{"compound": "a Si vacancy near the interface of SiO2 on 4H-SiC(1-100)", "system": "3.8 Å into the 4H-SiC from interface 2, at a site bonded to 4 C", "method": "HSE", "remark": "one site in one model; the defect moves or rebonds away from this site; this method missed its lab check", "C-13 A_iso for the atom with the most unpaired spin in the 0 charge state [MHz]": 59.5}